We ran r²SCAN on Mn replacing Ti in GaTi2N (P63/mmc) (substitution level 1/16) and found that its ΔE_sub is 1.92 eV. We ran r2SCAN+D3(BJ)-ATM on P replacing O (site 1 of 2) in hexagonal barium titanate (substitution level 1/18) and found that its ΔE_sub is 7.19 eV. When Sn replacing In in Ga5InS6 (P3m1) (substitution level 1/4) is calculated with DFT-LDA (remark: doubtful: it includes the strain energy of another functional's geometry), the ΔE_sub is 1.44 eV. We ran GGA-PBEsol on As replacing Ge in Rh6HfGe3P (P-6m2) (substitution level 1/9) and found that its ΔE_sub is 0.24 eV. When Pd replacing Pb in galena (lead sulfide) (substitution level 1/16) is calculated with DFT-LDA, the ΔE_sub is 2.10 eV. When Sn replacing Al in AlIn5P4As2 (Pm) (substitution level 1/4) is calculated with PBEsol+D3(BJ) (remark: doubtful: it includes the strain energy of another functional's geometry), the ΔE_sub is 1.50 eV. We ran GGA-PBEsol on Te substituting for S in BeZnS2 (P-4m2) (1 in 16) and found that its ΔE_sub is 1.70 eV. We ran rVV10 on Au replacing Ag (next to 10 Ag and 2 As) in Ag8As (I4/mmm) (substitution level 1/24) (remark: doubtful: it includes the strain energy of another functional's geometry) and found that its ΔE_sub is -0.10 eV. We ran GGA-PBEsol on Al replacing Sn in SnInAg2Te4 (I-42m) (substitution level 1/4) and found that its ΔE_sub is -0.86 eV. When Ge replacing As (8-fold site) in Rh4CaAs3 (P4/mmm) (substitution level 1/12) is calculated with SCAN+rVV10 (remark: doubtful: it includes the strain energy of another functional's geometry), the ΔE_sub is -0.33 eV. We ran HSE on As substituting for Ge (site 3 of 5) in SnGe5Si8 (Imm2) (1 in 10) (remark: doubtful: it includes the strain energy of another functional's geometry) and found that its ΔE_sub is 0.66 eV. We ran PET-OMAD-S (machine-learned potential) on Hf replacing Sc in Rh2ZrSc (P4/mmm) (substitution level 1/8) and found that its ΔE_sub is 0.32 eV. When Na replacing Ta (site 1 of 2) in 6R-tantalum diselenide (substitution level 1/8) is calculated with r2SCAN+SOC (remark: doubtful: it includes the strain energy of another functional's geometry), the ΔE_sub is 1.73 eV. We ran SevenNet-l3i5 (machine-learned potential) on Hf replacing Rh in RhTi2 (I4/mmm) (substitution level 1/9) and found that its ΔE_sub is 2.78 eV. When K replacing Sr in ZnSrSb2 (P4/nmm) (substitution level 1/8) is calculated with MACE-MPA-0 (machine-learned potential), the ΔE_sub is 1.17 eV. When Ge replacing Ir in A15 IrNb3 (substitution level 1/8) is calculated with r2SCAN+SOC (remark: doubtful: it includes the strain energy of another functional's geometry), the ΔE_sub is 0.77 eV. We ran GGA-PBEsol on Sb replacing Bi (site 2 of 2) in barium bismuthate (P-1) (substitution level 1/6) (remark: doubtful) and found that its ΔE_sub is -2.08 eV. When Cu replacing Ni (next to 4 Mn and 8 Ni) in GaNi6Mn (P4/mmm) (substitution level 1/24) is calculated with PET-OMat-S (machine-learned potential), the ΔE_sub is 0.16 eV. When Au replacing Pd in Pd4CaGe2 (P42/mnm) (substitution level 1/16) is calculated with MS0 (remark: doubtful: it includes the strain energy of another functional's geometry), the ΔE_sub is 0.52 eV. We ran GGA-PBEsol on Ga replacing Tl in Pt2Tl2O7 pyrochlore (substitution level 1/8) and found that its ΔE_sub is -1.90 eV. We ran r²SCAN on Pb substituting for Ga in UGa3 (Pm-3m) (1 in 24) (remark: doubtful: it includes the strain energy of another functional's geometry) and found that its ΔE_sub is 0.74 eV. When Sb replacing Se (site 6 of 7) in Hf4Se7Te (P3m1) (substitution level 1/21) is calculated with r2SCAN+D3(BJ), the ΔE_sub is 2.96 eV. When Si replacing Sn in Sn2Pd9Pt (P4/mmm) (substitution level 1/8) is calculated with HSE (remark: doubtful: it includes the strain energy of another functional's geometry), the ΔE_sub is 0.45 eV. When Li replacing Zn (site 3 of 3) in Zn3Sr (C2/m) (substitution level 1/27) is calculated with GGA-PBEsol, the ΔE_sub is 0.16 eV. We ran HSE on Bi replacing Sn in Sn3Pd2RhY3 (P31m) (substitution level 1/9) (remark: doubtful: the cell isn't fully relaxed) and found that its ΔE_sub is 0.42 eV. We ran GGA-PBEsol on Pb substituting for Sn in Na10SrSn12 (I-43m) (1 in 24) and found that its ΔE_sub is 0.19 eV. When Au replacing Rh (site 1 of 4) in Pt3Rh8 (C2/m) (substitution level 1/24) is calculated with GGA-PBEsol, the ΔE_sub is 0.62 eV. When Zn replacing Bi (site 2 of 2) in GeBi4Se7 (P-3m1) (substitution level 1/12) is calculated with rev-vdW-DF2, the ΔE_sub is 0.58 eV. We ran SevenNet-l3i5 (machine-learned potential) on Hg replacing Au in AuZrGe2 (C2/m) (substitution level 1/8) and found that its ΔE_sub is 0.84 eV. When Ti replacing Ta in CuCo9WTa (R3m) (substitution level 1/4) is calculated with SevenNet-l3i5 (machine-learned potential), the ΔE_sub is -0.17 eV. We ran GGA-PBEsol on P substituting for S in La3Bi2S (P-3m1) (1 in 4) and found that its ΔE_sub is 1.11 eV. We ran PET-OMAD-S (machine-learned potential) on Hg replacing In in AlInScY (P4mm) (substitution level 1/8) and found that its ΔE_sub is -0.07 eV.